{"formula": "Al3P2As", "sg": "No. 119", "xc": "MN15-L", "remark": "doubtful", "mean electron effective mass [m_e]": 0.33}
{"formula": "Ba3Sn2O7", "sg": "Cmmm", "xc": "GGA-PBEsol", "mean electron effective mass [m_e]": 0.30}
{"formula": "InAlO3", "sg": "No. 11", "xc": "mTASK", "mean electron effective mass [m_e]": 0.39}
{"formula": "CdSnO3", "sg": "C2/m", "xc": "r²SCAN", "mean electron effective mass [m_e]": 0.22}
{"formula": "ZrSnS2Se2", "sg": "No. 164", "xc": "r²SCAN+rVV10", "mean electron effective mass [m_e]": 0.43}
{"formula": "Ag3NbS4", "sg": "No. 215", "xc": "vdW-DF", "mean electron effective mass [m_e]": 1.41}
{"formula": "Ga4BSb5", "sg": "I-4m2", "xc": "MGGAC", "mean electron effective mass [m_e]": 0.17}
{"formula": "HfVSi2O7", "sg": "C2", "xc": "BEEF-vdW", "remark": "doubtful", "mean electron effective mass [m_e]": 1.01}
{"formula": "Hf2SnTiO8", "sg": "No. 35", "xc": "r²SCAN+D3(BJ)-ATM", "mean electron effective mass [m_e]": 1.21}
{"formula": "NaCd2GaSe4", "sg": "No. 82", "xc": "GGA-PBEsol", "mean electron effective mass [m_e]": 0.12}
{"formula": "HgAlGaSe2", "sg": "No. 12", "xc": "GGA-PBEsol", "remark": "doubtful", "mean electron effective mass [m_e]": 0.26}
{"formula": "YInSb2S8", "sg": "No. 12", "xc": "r²SCAN+D3(BJ)", "mean electron effective mass [m_e]": 0.56}
{"formula": "SrCa2Bi2", "sg": "P-3m1", "xc": "GGA-PBEsol", "mean electron effective mass [m_e]": 0.11}
{"formula": "HfTi2Pt4Sb4", "sg": "I-42m", "xc": "r²SCAN", "mean electron effective mass [m_e]": 0.85}
{"formula": "CdLa2PbO6", "sg": "R3", "xc": "HLE17", "mean electron effective mass [m_e]": 0.76}
{"formula": "Ba4Te3O", "sg": "No. 221", "xc": "OFR2", "mean electron effective mass [m_e]": 0.39}
{"formula": "In3Al3GaSbAs6", "sg": "No. 8", "xc": "r²SCAN", "mean electron effective mass [m_e]": 0.07}
{"formula": "Ca4SrO5", "sg": "I4/m", "xc": "GGA-PBEsol", "remark": "doubtful", "mean electron effective mass [m_e]": 0.55}
{"formula": "Ga3AlP3Sb", "sg": "No. 160", "xc": "HSE", "mean electron effective mass [m_e]": 0.20}
{"formula": "BaHfPb2O6", "sg": "No. 99", "xc": "mBJ", "mean electron effective mass [m_e]": 0.25}
{"formula": "FrKF2", "sg": "No. 166", "xc": "r²SCAN", "mean electron effective mass [m_e]": 0.39}
{"formula": "Cd3HgZn2Te6", "sg": "No. 156", "xc": "GGA-PBEsol", "remark": "doubtful: the gap is so narrow that the bands may be inverted", "mean electron effective mass [m_e]": 0.03}
{"formula": "Ca2SnGeSe4", "sg": "No. 10", "xc": "HSE", "mean electron effective mass [m_e]": 0.23}
{"formula": "Cd4BeSe2Te3", "sg": "No. 44", "xc": "r²SCAN+rVV10", "mean electron effective mass [m_e]": 0.12}
{"formula": "Ge2SSe3", "sg": "C2", "xc": "optB88-vdW", "mean electron effective mass [m_e]": 0.85}
{"formula": "MgZn3Ge4As8", "sg": "P1", "xc": "r²SCAN+rVV10", "mean electron effective mass [m_e]": 0.06}
{"formula": "CaMgTl2I6", "sg": "Pm", "xc": "r²SCAN+rVV10+SOC", "mean electron effective mass [m_e]": 0.61}
{"formula": "Mg2Cd2S3Se", "sg": "No. 156", "xc": "HLE17", "mean electron effective mass [m_e]": 0.25}
{"formula": "Ga4AsP2Sb", "sg": "No. 82", "xc": "AM05", "mean electron effective mass [m_e]": 0.06}
{"formula": "ScIn2N3", "sg": "No. 164", "xc": "GGA-PBEsol", "mean electron effective mass [m_e]": 0.16}
{"formula": "K2MgCdAs2", "sg": "No. 115", "xc": "PBEsol+D3(BJ)", "mean electron effective mass [m_e]": 0.11}
{"formula": "Mg3ZnSe4", "sg": "No. 121", "xc": "WC", "mean electron effective mass [m_e]": 0.16}